gaseous LaCl2(NMe2)⁺, doublet, cation of: dichloro(dimethylamido)lanthanum / ωB97X-D3(BJ) / La-Cl distance (center to ligand) 2.529 Å / La-N distance 2.526 Å / Cl-La-Cl angle 113 degrees / smallest Cl-La-N angle 93 degrees / largest Cl-La-N angle 96 degrees
gaseous LaCl2(OMe) / PBE0-D3(BJ) / La-Cl distance (centre to ligand) 2.614 Å / La-O distance (centre to ligand) 2.075 Å / intrinsic atomic orbital charge on the central La 1.23 e / Bader charge on the central La 2.13 e